Simulation summary

We ran DFT-PBE on KGaSiO4 in P63 and found that its calculated smallest direct gap is 3.97 eV.